First-principles data

Compound; Symmetry; Case; Method; Remark; Marcus capture barrier (hole capture at charge 0) [eV]
4H-SiC; P6_3mc; pair made of a vanadium-on-Si substitution and a Sc-on-Si substitution, both on k sites of Si, spin moment 1 μB in charge state +1 and 0 μB in charge state 0, metastable in charge state 0; DFT (r2SCAN); "one charge would lose its carrier to a band; from an extrapolated curve; such barriers missed their lab check, and real ones can be far lower"; 0.16